Simulation summary

According to r²SCAN ΔSCF on r²SCAN+rVV10 geometries, an O atom (bonded to C, and to Ti of the surface) of intact adsorbed butanal on hydroxylated anatase TiO2(001) at a terminal OH coverage of 4.7 nm⁻² (adsorbed at a surface density of 0.78 × 10¹⁴ per cm²) (remark: not checked against measurements; the real surface's full reconstruction is left out; at best metastable, as a reacted form is lower; a bond of the surface opens) has a core-level O 1s binding-energy shift (relative to O bonded to C in gaseous butanal) of -1.22 eV, an initial-state part of the O 1s shift (relative to O bonded to C in gaseous butanal) of 1.18 eV and a final-state (screening) part of the O 1s shift (relative to O bonded to C in gaseous butanal) of -2.40 eV.

At the HSE06 ΔSCF level, an O atom (bonded to 3 Zr at 1.99 to 2.64 Å; 1.6 Å from the defect's centre; 3.4 Å into the amorphous ZrO2 from the interface) at an O vacancy (charge +2; 4.2 Å into the amorphous ZrO2 from the interface) in a stack of amorphous ZrO2 on amorphous Al2O3 (remark: atoms' shifts narrowly missed their lab check; one small model of the interface; includes a wider rearrangement of the stack; atoms move off their sites) shows a change in the same atom's O 1s binding energy on introducing the defect of 0.13 eV.

According to r²SCAN ΔSCF, a titanium–hydrogen defect pair (Ti(Hf)–H(i)) in HfSiO4 (I41/amd, tetragonal) (charge +1, atom: O with 1 H at 0.99 Å, 1 Si at 1.71 Å, 1 Ti at 2.30 Å and 1 Hf at 2.46 Å, 1.0 Å from the defect) (remark: such values missed their lab check) has a ΔBE(O 1s) vs. defect-free bulk of 2.59 eV, an O 1s BE shift due to initial-state effects, relative to the perfect lattice of 2.22 eV and a final-state relaxation contribution to the O 1s BE shift from the perfect-lattice value of 0.37 eV.

According to LAK ΔSCF on r²SCAN geometries, an O atom (of a hydroxyl; neighbours Ga at 1.87 Å (which has 4 O), Ga at 2.19 Å (5 O); H at 0.972 Å; 0.97 Å from the defect) at interstitial H (charge +1; as a hydroxyl; nearest metals Ga at 2.3 Å, Ga at 2.8 Å, Ga at 2.9 Å, Zn at 2.9 Å and Ga at 3.1 Å) in amorphous ternary oxide containing gallium and zinc in a mole ratio of 5 to 1 (remark: a learned potential made the glass; without the cell's charged background, about 0.2 eV higher per unit of positive charge) has an O 1s core-level binding energy shift relative to the O average in the defect-free film of 1.52 eV.

At the HSE06 ΔSCF on r²SCAN+rVV10 geometries level, an O atom (bonded to H and C) of intact adsorbed acetic acid on unpassivated Si(111) surface in the 2×2 adatom–rest-atom structure (adsorbed at a surface density of 0.65 × 10¹⁴ per cm²) (remark: not checked against measurements; the real surface's full reconstruction is left out; at best metastable, as a reacted form is lower; a bond of the surface opens) shows an O 1s BE shift (ref. O bound to H and C in AcOH gas) of -2.50 eV.

At the LAK ΔSCF on r²SCAN geometries level, an O atom (bonded to 2 W at 2.03 to 2.45 Å and 2 Hf at 2.12 to 2.35 Å; 2.4 Å from the defect's centre; 1.7 Å into the orthorhombic Hf0.5Zr0.5O2 from the electrode's outer plane that the polarization points away from) at interstitial H (0.9 Å outside the electrode's outer plane that the polarization points away from) in a stack of o-phase Hf0.5Zr0.5O2 with W(001) top and bottom electrodes and 6.0 added O per nm² (remark: atoms' shifts narrowly missed their lab check; one small model of the interface; the stack has a lower, rebuilt form) shows a change in the same atom's O 1s binding energy on introducing the defect of -0.11 eV.

At the r²SCAN ΔSCF level, an O atom (of a hydroxyl; neighbours Zn at 2.13 Å (which has 4 O), In at 2.24 Å (6 O), In at 2.40 Å (5 O); H at 0.990 Å; 0.99 Å from the defect) at interstitial H (charge +1; as a hydroxyl; nearest metals Zn at 2.2 Å, In at 2.6 Å, In at 2.7 Å, In at 2.7 Å and In at 2.9 Å) in amorphous ternary oxide containing indium and zinc in a mole ratio of 1 to 1 (remark: a learned potential made the glass; without the cell's charged background, about 0.2 eV higher per unit of positive charge) shows an O 1s core-level binding energy shift relative to the O average in the defect-free film of 1.25 eV.

According to r²SCAN ΔSCF, an O atom (neighbours Zn at 1.95 Å (which has 4 O), Zn at 1.96 Å (4 O), Zn at 2.15 Å (4 O), In at 2.18 Å (6 O); 2.9 Å from the defect) at an O vacancy holding one H (charge +1; as H on metal; the missing O was bonded to 2 In and 2 Zn; nearest metals Zn at 2.0 Å, Zn at 2.0 Å, In at 2.2 Å, In at 2.9 Å and Zn at 3.2 Å) in amorphous ternary oxide containing indium and zinc in a mole ratio of 1 to 5 (remark: not checked against measurements; a learned potential made the glass; without the cell's charged background, about 0.2 eV higher per unit of positive charge) has an O 1s core-level binding energy shift relative to the O average in the defect-free film of 0.03 eV.

At the HSE06 ΔSCF on r²SCAN+rVV10 geometries level, an O atom (bonded to H and C, and to La of the surface; donating an H bond to O) of intact adsorbed hexafluoroacetylacetone (enol) on clean hexagonal La2O3(0001) (adsorbed at a surface density of 0.83 × 10¹⁴ per cm²) (remark: its lab check passed, but had no case like this; the substrate's O line converged slowly; a little less sure, as it converged slowly) shows an O 1s relative binding energy (substrate line set to zero) of 4.30 eV.

At the r²SCAN ΔSCF on HSE06 geometries level, an O atom (bonded to 1 Si at 1.59 Å and 1 Hf at 2.08 Å with an angle of 143°; 3.4 Å from the defect's centre; 1.0 Å into the amorphous HfO2 from the interface) at a Si dangling bond (backed by two Si and one O) with P in place of the Si (charge -2; 0.4 Å into the Si from the interface) in a stack of HfO2/Si(001) interface (remark: atoms' shifts narrowly missed their lab check; one small model of the interface; includes a wider rearrangement of the stack) shows an oxygen 1s binding energy minus its average over the interior of the amorphous HfO2 lacking the defect of -0.88 eV.

At the r²SCAN ΔSCF level, an O atom (neighbours Zn at 2.05 Å (which has 4 O), In at 2.16 Å (5 O), In at 2.16 Å (5 O), In at 2.38 Å (6 O); 2.57 Å from the defect) at an O vacancy holding one H (charge -1; as H on metal; the missing O was bonded to 1 Ga and 2 Zn; nearest metals Zn at 1.6 Å, Ga at 1.6 Å, Zn at 2.6 Å, Zn at 2.7 Å and Zn at 3.4 Å) in amorphous multicomponent oxide with In, Ga and Zn cations in a mole ratio of 2:1:1 (remark: not checked against measurements; a learned potential made the glass; it may ionize in a larger cell; metals trap two of the electrons, and in HSE06 such forms are almost never as stable as charge +1; without the cell's charged background, about 0.2 eV higher per unit of positive charge) shows an O 1s core-level binding energy shift relative to the O average in the defect-free film of -0.41 eV.

At the PBEsol ΔSCF on r²SCAN+rVV10 geometries level, an O atom (in C12H14O3Y; bonded to 2 O) of the adsorbed product of the step O-Y(MeCp)2* + O3 → O-Y(MeCp)(MeCpO3)* (earlier: Y(MeCp)3 binds at O-H and loses MeCp as MeCpH) on α-cristobalite SiO2(101) with 4.9 single silanols per nm² (coverage 0.61 per nm²) (remark: not checked against measurements; the product may have lower forms; less sure, as electrons probably drifted into a level that the hole pulls down) shows an O 1s chemical shift relative to O with 2 O neighbors in gas-phase O3 of -7.39 eV.

At the HSE06 ΔSCF on r²SCAN geometries level, a silver–aluminum defect pair (Ag(Zn)–Al(Zn)) in B4 ZnO (charge 0, atom: O with 1 Al at 1.74 Å, 2 Zn at 1.97 to 1.98 Å and 1 Ag at 2.37 Å, 1.7 Å from the defect) (remark: such values missed their lab check) shows a ΔBE(O 1s) vs. defect-free bulk of 0.07 eV.

According to r²SCAN ΔSCF on r²SCAN+rVV10 geometries, an O atom (bonded to 3 Co of the surface) of reacted SOCl2 (split into S (on Co), O (on Co) and 2 × Cl (on Co)) on adsorbate-free Co(0001) (adsorbed at a surface density of 1.19 × 10¹⁴ per cm²) (remark: not checked against measurements; other products may be lower) has a BE(O 1s) + Φ(adsorbate-free surface) − BE(O 1s, O bonded to S in SOCl2 gas) of -4.92 eV, an O 1s BE shift, initial-state part (adsorbate-free surface WF added, reference: O bonded to S in gas-phase SOCl2) of -0.92 eV and an O 1s BE shift due to final-state effects, referenced to O bound to S in SOCl2 vapor (WF of the adsorbate-free surface added to the BE) of -4.00 eV.

According to HSE06 ΔSCF on r²SCAN+rVV10 geometries, an O atom (bonded to H and C, and to Ga of the surface) of intact adsorbed MeOH on pristine In0.5Ga0.5As(110) (adsorbed at a surface density of 0.69 × 10¹⁴ per cm²) (remark: not checked against measurements; the alloy is an ordered stand-in) has a ΔBE(O 1s) vs. O bonded to H and C in MeOH(g) of -0.75 eV.

At the HSE06 ΔSCF on r²SCAN geometries level, an O atom (of a hydroxyl; neighbours Ga at 1.88 Å (which has 4 O), In at 2.15 Å (6 O); H at 0.988 Å; 0.99 Å from the defect) at interstitial H (charge +1; as a hydroxyl; nearest metals Ga at 2.4 Å, In at 2.5 Å, Ga at 2.5 Å, Ga at 2.8 Å and Ga at 3.0 Å) in amorphous multicomponent oxide with In, Ga and Zn cations in a mole ratio of 2:3:1 (remark: a learned potential made the glass; includes a lasting rearrangement of the glass; without the cell's charged background, about 0.2 eV higher per unit of positive charge) shows an O 1s core-level binding energy shift relative to the O average in the defect-free film of 1.66 eV.

At the LAK ΔSCF on r²SCAN geometries level, an O atom (neighbours Ga at 1.83 Å (which has 4 O), Ga at 1.84 Å (4 O), Zn at 2.08 Å (4 O); 2.72 Å from the defect) at interstitial H (charge -1; as H on metal; nearest metals Zn at 1.7 Å, Zn at 1.8 Å, Ga at 3.0 Å, Ga at 3.1 Å and Ga at 3.1 Å) in amorphous ternary oxide containing gallium and zinc in a mole ratio of 1 to 1 (remark: not checked against measurements; a learned potential made the glass; usually not the lowest form at this charge; without the cell's charged background, about 0.2 eV higher per unit of positive charge) shows an O 1s core-level binding energy shift relative to the O average in the defect-free film of -0.60 eV.

At the PBEsol ΔSCF on HSE06 geometries level, an O atom (bonded to 3 Si at 1.75 to 1.86 Å; 4.3 Å from the defect's centre; 0.1 Å into the amorphous SiO2 from the Si/SiO2 interface at the channel's lower face) at an O vacancy (charge +2; 1.7 Å into the amorphous SiO2 from the SiO2/Hf0.5Zr0.5O2 interface nearest the channel's lower face) in a stack of Hf0.5Zr0.5O2 on Si(001) with an interfacial SiO2 layer (remark: atoms' shifts narrowly missed their lab check; one small model of the interface) shows a change in the same atom's O 1s binding energy on introducing the defect of 1.92 eV, an initial-state O 1s binding energy shift relative to the same atom in the defect-free structure of 2.10 eV and a contribution of final-state screening to the oxygen 1s XPS shift compared with the same atom without the defect of -0.18 eV.

According to LAK ΔSCF on r²SCAN geometries, an O atom (neighbours Ga at 1.87 Å (which has 4 O), Zn at 1.96 Å (4 O), Zn at 2.02 Å (3 O), Zn at 2.26 Å (4 O); 2.62 Å from the defect) at an O vacancy (charge 0; the missing O was bonded to 1 Ga and 2 Zn; nearest metals Ga at 1.5 Å, Zn at 1.5 Å, Zn at 1.8 Å, Ga at 3.1 Å and Zn at 3.2 Å) in amorphous ternary oxide containing gallium and zinc in a mole ratio of 1 to 5 (remark: not checked against measurements; a learned potential made the glass) has an O 1s core-level binding energy shift relative to the O average in the defect-free film of 0.13 eV.

At the PBEsol ΔSCF on r²SCAN+rVV10 geometries level, an O atom (in ClMoO2; bonded to Mo; one of 2 alike) of the adsorbed product of the step C-H* + MoO2Cl2 → C-MoO2Cl* + HCl on diamond(111), with one H on each top C atom (adsorbed at a surface density of 1.14 × 10¹⁴ per cm²) (remark: not checked against measurements; the product may have lower forms; less sure, as electrons probably drifted into a level that the hole pulls down) shows a ΔBE(O 1s) vs. O bonded to Mo in MoO2Cl2(g) of -3.27 eV.

According to HSE06 ΔSCF, an O atom (bonded to 2 Ga at 1.89 to 1.99 Å, 1 Al at 1.93 Å and 1 Zn at 2.16 Å; 3.0 Å from the defect's centre; 0.9 Å into the amorphous InGaZn4O7 from the interface) at an O vacancy with added F (charge +1; 0.3 Å into the amorphous Al2O3 from the interface) in a stack of amorphous InGaZn4O7 with an amorphous Al2O3 overlayer (remark: atoms' shifts narrowly missed their lab check; one small model of the interface) has an oxygen 1s binding energy minus its average over the interior of the amorphous InGaZn4O7 lacking the defect of 1.93 eV.

At the r²SCAN ΔSCF level, an O atom (neighbours Ga at 1.83 Å (which has 4 O), Zn at 1.96 Å (3 O), In at 2.09 Å (5 O); 2.73 Å from the defect) at interstitial H (charge -1; as H on metal; nearest metals Zn at 1.6 Å, In at 1.9 Å, In at 3.0 Å, In at 3.4 Å and In at 3.5 Å) in amorphous multicomponent oxide with In, Ga and Zn cations in a mole ratio of 3:1:1 (remark: not checked against measurements; a learned potential made the glass; usually not the lowest form at this charge; without the cell's charged background, about 0.2 eV higher per unit of positive charge) shows an O 1s core-level binding energy shift relative to the O average in the defect-free film of -0.31 eV.

According to r²SCAN ΔSCF, an O atom (neighbours Ga at 1.83 Å (which has 4 O), Ga at 1.85 Å (5 O), Ga at 1.98 Å (4 O); 2.53 Å from the defect) at interstitial H (charge -1; as H on metal; nearest metals Ga at 1.6 Å, Ga at 2.5 Å, Zn at 2.6 Å, Ga at 2.9 Å and Ga at 3.1 Å) in amorphous ternary oxide containing gallium and zinc in a mole ratio of 2 to 1 (remark: not checked against measurements; a learned potential made the glass; usually not the lowest form at this charge; without the cell's charged background, about 0.2 eV higher per unit of positive charge) has an O 1s core-level binding energy shift relative to the O average in the defect-free film of -0.16 eV.

According to PBEsol ΔSCF on HSE06 geometries, an O atom (bonded to 2 Al at 1.84 to 1.87 Å and 1 Ga at 1.85 Å; 3.0 Å from the defect's centre; 0.8 Å into the amorphous Al2O3 from the interface at the Ga face (0001) of Al0.25Ga0.75N) at a Ga dangling bond (backed by three N) with added OH (charge 0; 0.3 Å into the amorphous Al2O3 from the interface at the Ga face (0001) of Al0.25Ga0.75N) in a stack of Al2O3 layer on the (0001) surface of Al0.25Ga0.75N (remark: atoms' shifts narrowly missed their lab check; one small model of the interface; the glass has partly ordered) has an oxygen 1s binding energy minus its average over the interior of the amorphous Al2O3 lacking the defect of -0.27 eV, an initial-state part of ΔE_B(O 1s) w.r.t. the mean E_B of interior sites in amorphous Al2O3 with the defect absent of 0.08 eV and a screening contribution to the O 1s binding-energy shift with respect to the average inside the a-Al2O3 without the defect of -0.35 eV.